Calculated properties

With r2SCAN meta-GGA, we obtain for monoclinic Mg17CuAl11 in Cm a plasma energy of 4.14 eV, an rms Fermi velocity ⟨v_F²⟩^(1/2) of 6.36 ×10⁵ m/s, a resistivity–mean free path product (ρλ) of 19.6 ×10⁻¹⁶ Ω m², an ωp,min of 4.08 eV, a maximum plasma frequency of 4.24 eV and a best-axis ρλ of 18.9 ×10⁻¹⁶ Ω m².
Calculations on La8GaBi5 in I-4 with r2SCAN+rVV10 yield a plasma energy of 1.34 eV, an rms Fermi velocity ⟨v_F²⟩^(1/2) of 1.80 ×10⁵ m/s, a resistivity–mean free path product (ρλ) of 54.6 ×10⁻¹⁶ Ω m², an ωp,min of 1.17 eV, a maximum plasma frequency of 1.41 eV and a best-axis ρλ of 49.3 ×10⁻¹⁶ Ω m².